At the DFT-LDA level, orthorhombic platinum palladium silicide PtPdSi₂ in Pmn2₁, no. 31 (-1% strain applied along the [100] axis) shows a density of states within about 0.2 eV of the Fermi level of 0.230 states/eV per atom, an energy relative to the unstrained cell of 0.592 meV/atom and a uniaxial stress, positive in tension of -1.294 GPa.